First-principles data

HSE06 hybrid DFT predicts that interstitial H near the interfaces of the Hf$_{0.5}$Zr$_{0.5}$O$_{2}$/SiO$_{2}$ stack on Si(001) (interface 1 (upper (001) face of Si, against SiO$_{2}$), 6.5 Å deep in Si, 2 bonded Si neighbours when charged +1, 1 when charged -1) (remark: one site in one model; a metastable level; this method missed its lab check) has a 0/-1 CTL with respect to the VBM of Si of 0.68 eV, a (0/-1) charge transition level below the CBM of Si of 0.45 eV, a (0/-1) charge transition level above the VBM of amorphous SiO$_{2}$ of 4.65 eV, a trap level (0/-1) below E$_{C}$ of a-SiO$_{2}$ of 2.82 eV, a (0/-1) charge transition level above the VBM of amorphous Hf$_{0.5}$Zr$_{0.5}$O$_{2}$ of 3.79 eV and a trap level (0/-1) below E$_{C}$ of a-Hf$_{0.5}$Zr$_{0.5}$O$_{2}$ of 1.52 eV.
TASK predicts that a Si dangling bond (backed by three Si, a centre of the Pb family) near the interface of SiO2 on Si(110) (0.9 Å into the Si from interface 2) (remark: one site in one model; the same calculation in HSE06 failed its lab check) has a 0/-1 CTL with respect to the VBM of Si of 0.97 eV.
TASK gives an Si2N• center near the Si$_{3}$N$_{4}$/Si(001) interface (a-Si$_{3}$N$_{4}$ side of interface 2, d = 4.2 Å) (remark: one site in one model; one charge is only metastable; the same calculation in HSE06 missed its lab check) a +1/0 CTL with respect to the VBM of Si of -2.20 eV.
TASK predicts that a Si vacancy near the interface of Si4O5N2 on Si(001) (5.0 Å into the Si from interface 2, at a site bonded to 4 Si) (remark: one site in one model; one charge is only metastable; the same calculation in HSE06 missed its lab check) has a +2/+1 CTL with respect to the VBM of Si of -0.38 eV.
HSE06 hybrid DFT gives V_O near the interfaces of a HfO$_{2}$/SiO$_{2}$ bilayer on Si(001) (within the amorphous HfO$_{2}$ layer, at a distance of 3.5 Å from its first boundary with SiO$_{2}$ (interface 2), site with 3 nearest-neighbor Hf) (remark: one site in one model; one charge is only metastable; the defect moves or rebonds away from this site; a nearby site is lower; a lower state of another sort isn't counted; a lower structure may be missing; this method missed its lab check) a +2/+1 CTL with respect to the VBM of Si of 2.48 eV, a (+2/+1) charge transition level below the CBM of Si of -1.36 eV, a (+2/+1) charge transition level above the VBM of amorphous SiO$_{2}$ of 5.99 eV, a trap level (+2/+1) below E$_{C}$ of a-SiO$_{2}$ of 1.49 eV, a (+2/+1) charge transition level above the VBM of amorphous HfO$_{2}$ of 5.67 eV and a trap level (+2/+1) below E$_{C}$ of a-HfO$_{2}$ of -0.12 eV.
TASK predicts that interstitial hydrogen near the interface between HfO$_{2}$ and Si(001) (0.9 Å into the Si from interface 1, the upper (001) face of Si against HfO2, bonded to 1 O at charge +1, bonded to 1 Si at charge -1) (remark: one site in one model; one charge is only metastable; its depth differs with its charge; the same calculation in HSE06 missed its lab check) has a +1/0 CTL with respect to the VBM of Si of 1.37 eV.